O vacancy near the interface of an amorphous HfO2 layer on a WS2 monolayer, interface 2, depth 3.0 Å into a-HfO2, 4 hafnium neighbors
functional: TASK
remark: one site in one model; shallow levels aren't counted; a nearby site is lower; a lower state of another sort isn't counted; a lower structure may be missing
most stable charge state from VBM to CBM of ML WS2: 2 e